1. hexagonal AlNb2ZrB8 (space group No. 191): r2SCAN zirconium 4d occupation number per atom 3.0, centre of gravity of the occupied Zr 4d states with respect to the Fermi energy -4.09 eV, niobium 4d occupation number per atom 4.0, centre of gravity of the occupied Nb 4d states with respect to the Fermi energy -4.18 eV, aluminum 3p occupation number per atom 1.4, centre of gravity of the occupied Al 3p states with respect to the Fermi energy -8.69 eV
2. monoclinic Mo2P4O15 (space group No. 14): r2SCAN+U main component V_zz of the EFG tensor at Mo -2.83 ×10²¹ V/m², η_Q(Mo) 0.61, Mo quadrupolar coupling constant C_Q (absolute value) 1.50 MHz, highest zero-field quadrupole resonance frequency of the Mo nuclei 0.425 MHz